Formula	Space group	System	Theory	Vacuum work function [eV]
orthorhombic Ca3As4 (calcium arsenide)	No. 43	(101) slab, As termination above As and 2 Ca	r²SCAN+rVV10	3.87
hexagonal intermetallic HfPdGa	No. 190	(11-22) slab, a half layer of Pd termination above HfPd	r²SCAN	4.06
monoclinic ZrTi4N (zirconium titanium nitride)	No. 15	(001) slab, a half layer of Zr termination above Ti	r²SCAN	3.14
orthorhombic K3Pt2O4 (potassium platinum oxide)	No. 63	(010) slab, K termination above 2 K	r²SCAN	2.08
SrGe2	P-3m1	(10-11) surface, ending in Ge over Sr	r²SCAN	3.39
rhombohedral intermetallic Zr3Pd4	No. 148	(11-20) slab, 2 Pd termination above Zr	r²SCAN	4.24
tetragonal intermetallic Hg2Cd	No. 139	(110) slab, Hg2Cd termination above Hg2Cd	r²SCAN	4.00
Mg2NiRh5B2	P4/mbm	(110) surface, ending in MgRh2 over B	r²SCAN	4.52
L12 Mn3Ge	Pm-3m	(100) surface, ending in Mn over Ge	r²SCAN	4.01
Y2Ru3Ir	P63/mmc	(10-10) surface, ending in Y2Ru over 2 Ru	r²SCAN	3.15
Ca2PtRhO6	C2/m	(001) surface, ending in CaO over O	r²SCAN	3.55
tetragonal intermetallic Ti2Ag	No. 139	(001) slab, Ti termination above Ti	r²SCAN	4.02
cubic intermetallic Rh2MnAl	No. 225	(110) slab, Rh2MnAl termination above Rh2MnAl	r²SCAN	4.62
monoclinic Ba12V4O19 (barium vanadium oxide)	No. 12	(001) slab, Ba termination above Ba2O	r²SCAN	2.55
B11 TiAu	P4/nmm	(101) surface, ending in Ti over Au	r²SCAN	3.60
hexagonal Er5Ge3C	No. 193	(10-11) slab, C termination above Er	r²SCAN	2.62
TbIrSi3	I4mm	(100) surface, ending in TbIrSi3 over TbIrSi3	r²SCAN	4.31
YbSn	P4/mmm	(001) surface, ending in Sn over Yb	r²SCAN	4.88
tetragonal SrCaGa2N2 (strontium calcium gallium nitride)	No. 99	(100) slab, a half layer of CaGaN termination above SrGaN	r²SCAN	3.58
hexagonal ordered ZrSb0.5P0.5	No. 194	(0001) slab, Zr termination above P	r²SCAN	4.00
cubic Ti4Cu2O (titanium copper oxide)	No. 227	(110) slab, a half layer of Cu termination above 2 Ti	r²SCAN	3.68
orthorhombic intermetallic Mn2FeAl	No. 44	(011) slab, a half layer of Mn termination above Al	r²SCAN	3.84
anti-Th3P4-type Y4Sb3	-	(100) slab, a half layer of Y termination above Sb	r²SCAN+rVV10	3.12
TiCuSn	P63mc	(10-10) surface, ending in CuSn over 2 Ti	r²SCAN	4.50
rhombohedral TlMo6S8 (thallium molybdenum sulfide)	No. 148	(10-11) slab, Tl termination above S	r²SCAN	4.15
orthorhombic intermetallic Ru2PdGa3	No. 65	(110) slab, Pd termination above Ga	r²SCAN	4.21
Ta3B4	Immm	(011) surface, ending in Ta over Ta and Ta	r²SCAN	4.33
cubic intermetallic La3Ga	No. 221	(110) slab, a half layer of La termination above LaGa	r²SCAN	2.53
MnP-type molybdenum monoarsenide	-	(101) slab, As termination above As and Mo	r²SCAN	4.68
orthorhombic trinickel phosphide	No. 63	(001) slab, a half layer of NiP termination above Ni	r²SCAN	5.13
cubic GaCr4S8 (gallium chromium sulfide)	No. 216	(100) slab, 2 S termination above Cr2S2	r²SCAN	5.72
tetragonal Sc3AgN (scandium silver nitride)	No. 140	(110) slab, Sc2Ag2 termination above Sc	r²SCAN	3.14